Calculated properties

When InMgO₄V in C2/m is calculated with r2SCAN + SOC, the MAE is 0.049 meV per magnetic atom. We ran r2SCAN shifted to the HSE06 gap on K2PtC2 in P-3m1 and found that its direct contribution to the absorption coefficient at 589 nm is 23 per μm. When PtSiTi in F4̄3m is calculated with HSE06 + SOC, the undoped Seebeck coefficient at 900 K in the density-of-states scattering model is -533 μV K⁻¹. We ran r2SCAN meta-GGA on Fe₂La₂NSi₂ in C2/m and found that its Weiss temperature θW is -1110 K. When Au₅Pd₆V in Immm is calculated with r2SCAN meta-GGA, the V 3d orbital occupancy per atom is 3.6, the centre of gravity of the occupied V 3d states with respect to the Fermi energy is -1.80 eV, the Pd 4d orbital occupancy per atom is 9.4, the centre of gravity of the occupied Pd 4d states with respect to the Fermi energy is -2.38 eV, the Au 5d orbital occupancy per atom is 9.7 and the centre of gravity of the occupied Au 5d states with respect to the Fermi energy is -4.19 eV. We ran r2SCAN meta-GGA on Fe5Pt in Cmmm and found that its electric field gradient Vzz at Pt is 3.39 ×10²¹ V/m² and its Pt-site field-gradient asymmetry parameter is 0.21. When Ca₇GaIn₂ in C2/c is calculated with r2SCAN meta-GGA, the electric field gradient Vzz at In is 3.98 ×10²¹ V/m², the In-site field-gradient asymmetry parameter is 0.78, the magnitude of e²qQ/h at the In site is 74.2 MHz, the highest NQR transition frequency for In is 11.7 MHz, the electric field gradient Vzz at Ga is -3.54 ×10²¹ V/m² and the Ga-site field-gradient asymmetry parameter is 0.03. We ran r2SCAN with HSE06 band edges on a Zn-on-Al antisite in gahnite (zinc aluminate) (in the growth limit that most favours this defect) (remark: further charges may be stable) and found that its formation energy for EF in the middle of the band gap is 0.27 eV. We ran r2SCAN + SOC on AlAu₄Mn in C2/m and found that its orbital magnetic moment of manganese with spins along [301] is 0.004 Bohr magnetons and its Mn orbital moment for magnetization along the b axis is 0.000 Bohr magnetons. We ran r2SCAN meta-GGA on BiCeLi₂Se₄ in P2/m and found that its Se 4p orbital occupancy per atom is 4.8 and its centroid of the occupied Se 4p PDOS (E_VBM = 0) is -2.87 eV. We ran r2SCAN+rVV10 on As₄BiLa₆ in Cmcm and found that its volume per atom is 31.7 Å³ per atom. We ran r2SCAN meta-GGA on La₂PtSr in R3m and found that its spin polarization ratio at the Fermi level is -9 %. We ran r2SCAN with HSE06 band edges on Mg on Sc's site in Au3ScO6 in P-1 (in equilibrium with the phases into which the crystal would decompose) (remark: further charges may be stable) and found that its formation energy for EF in the middle of the band gap is 0.11 eV. When BiC₂Y₄ in Cmcm is calculated with r2SCAN meta-GGA, the worst-axis resistivity scaling figure of merit ρ0 × λ is 276 ×10⁻¹⁶ Ω m². We ran r2SCAN + SOC on CrNi₄Ru in C2/m and found that its magnetocrystalline anisotropy K is 0.051 MJ/m³ and its MAE is 0.022 meV per magnetic atom. When CdN₃O₆Tl in R3 is calculated with r2SCAN meta-GGA, the rms displacement of Tl along c at 298 K is 0.172 Å, the √⟨u_⊥c²⟩ of Tl at 298 K is 0.184 Å, the rms displacement of Cd along c at 298 K is 0.110 Å, the √⟨u_⊥c²⟩ of Cd at 298 K is 0.114 Å, the rms displacement of N along c at 298 K is 0.133 Å and the √⟨u_⊥c²⟩ of N at 298 K is 0.132 Å. When GaInSTe₃Zn in P1 is calculated with r2SCAN+rVV10 and r2SCAN, the polaronic hole mass is 0.49 m0. When CoFe₁₀VY in Imm2 is calculated with r2SCAN + SOC, the Y orbital magnetic moment (spin quantization axis along a) is -0.006 Bohr magnetons and the yttrium orbital moment m_orb for S ∥ c is -0.007 Bohr magnetons. When the 189Os Mössbauer parameters of Ag₃Cl₈Os in C222 is calculated with r2SCAN+rVV10, the quadrupolar coupling constant at the Os nucleus is -4.26 mm/s, the electric field gradient Vzz at Os is -5.98 ×10²¹ V/m² and the Os-site field-gradient asymmetry parameter is 0.17. We ran r2SCAN meta-GGA on amorphous Sc1O1.29N0.14 on 4H-SiC (remark: a learned potential made the glass) and found that its gate insulator density ρ_ins is 3.642 g/cm3 and its ε_inf (insulator) is 4.440. When Ti on Zn's site in zinc-blende ZnSe in F-43m is calculated with DD-RSH-CAM (remark: this method failed its lab check on such levels), the ε(+2/+1) − Ev is 0.34 eV, the ε(+1/0) − Ev is 1.61 eV and the Ec − ε(+1/0) is 1.45 eV. Measurements on ZnSe (F-43m) find a defect level above the valence band of 1.75 eV (for Ti, donor (0/+), substitutional on cation site). When Ti2Fe2Zn in Immm is calculated with r2SCAN meta-GGA, the mean spins by Hirshfeld partitioning (Fe) is 1.77 μB. We ran r2SCAN meta-GGA on FePt₃Zn in C2/c and found that its Fe-site field-gradient asymmetry parameter is 0.01. We ran r2SCAN+rVV10 with HSE06 band edges on Fm-3m SrS(100) on Pbca PdSe2(001) and found that its CBO (SrS − PdSe₂) is 2.52 eV.